DFT-r2SCAN run on monoclinic CaP₄ [P2₁/c] finished: elastic stiffness C11 = 81.7 GPa, elastic stiffness C12 = 38.4 GPa, elastic stiffness C13 = 40.4 GPa, elastic stiffness C22 = 70.7 GPa, elastic stiffness C23 = 39.3 GPa, elastic stiffness C33 = 97.2 GPa
DFT-r2SCAN run on monoclinic In₂Ba₂O₅ [C2/c] finished: elastic stiffness C11 = 197 GPa, elastic stiffness C12 = 81.8 GPa, elastic stiffness C13 = 66.7 GPa, elastic stiffness C22 = 149 GPa, elastic stiffness C23 = 73.2 GPa, elastic stiffness C33 = 176 GPa
DFT-r2SCAN run on triclinic Ga₂ZnSe₂S₂ [P1] finished: elastic stiffness C44 = 42.4 GPa, elastic stiffness C55 = 41.4 GPa, elastic stiffness C66 = 40.2 GPa, elastic stiffness C14 = 0.1 GPa, elastic stiffness C15 = -0.7 GPa, elastic stiffness C16 = -0.8 GPa
DFT-r2SCAN run on tetragonal Zn₄Fe [I4/m] finished: elastic stiffness C11 = 163 GPa, elastic stiffness C12 = 78.7 GPa, elastic stiffness C13 = 84.9 GPa, elastic stiffness C33 = 160 GPa, elastic stiffness C44 = 65.2 GPa, elastic stiffness C66 = 31.4 GPa
DFT-r2SCAN run on BaZrGe2O7 [C2] finished: elastic stiffness C46 = 17.9 GPa
DFT-r2SCAN run on Ti3Nb2C4 [C2/m] finished: elastic stiffness C44 = 153 GPa, elastic stiffness C55 = 136 GPa, elastic stiffness C66 = 145 GPa, elastic stiffness C15 = 29.8 GPa, elastic stiffness C25 = -4.4 GPa, elastic stiffness C35 = 37.0 GPa
DFT-r2SCAN run on tetragonal Al₄CoY₂Si₂ [I4/mmm] finished: elastic stiffness C11 = 215 GPa, elastic stiffness C12 = 51.3 GPa, elastic stiffness C13 = 41.0 GPa, elastic stiffness C33 = 221 GPa, elastic stiffness C44 = 66.9 GPa, elastic stiffness C66 = 78.2 GPa
r2SCAN+rVV10 run on monoclinic C₅H₆BiCl₄N [Cc] finished: elastic stiffness C46 = 0.3 GPa
DFT-r2SCAN run on Pd6ZnIn5 [Immm] finished: elastic stiffness C44 = 54.4 GPa, elastic stiffness C55 = 18.1 GPa, elastic stiffness C66 = 58.5 GPa
r2SCAN+rVV10 run on monoclinic AuBa₂As₂ [C2/m] finished: elastic stiffness C46 = 2.2 GPa
DFT-r2SCAN run on orthorhombic Ga₃Pt₂Rh₃ [Immm] finished: elastic stiffness C44 = 21.7 GPa, elastic stiffness C55 = 88.6 GPa, elastic stiffness C66 = 104 GPa
DFT-r2SCAN run on orthorhombic W₃Nb₃Ta₂ [Immm] finished: elastic stiffness C44 = 84.2 GPa, elastic stiffness C55 = 68.0 GPa, elastic stiffness C66 = 42.2 GPa
DFT-r2SCAN run on rhombohedral LuLaO₃ [R3̄] finished: elastic stiffness C15 = 11.7 GPa
DFT-r2SCAN run on orthorhombic ZnIrRhV [Pmm2] finished: elastic stiffness C11 = 334 GPa, elastic stiffness C12 = 168 GPa, elastic stiffness C13 = 208 GPa, elastic stiffness C22 = 337 GPa, elastic stiffness C23 = 207 GPa, elastic stiffness C33 = 273 GPa
DFT-r2SCAN run on SrZn2N2 [C2/m] finished: elastic stiffness C11 = 184 GPa, elastic stiffness C12 = 85.7 GPa, elastic stiffness C13 = 85.7 GPa, elastic stiffness C22 = 185 GPa, elastic stiffness C23 = 71.3 GPa, elastic stiffness C33 = 211 GPa
r2SCAN+rVV10 run on triclinic C₉H₁₀N₃O₉Sm [P1̄] finished: elastic stiffness C45 = 3.9 GPa, elastic stiffness C46 = -0.2 GPa, elastic stiffness C56 = 0.6 GPa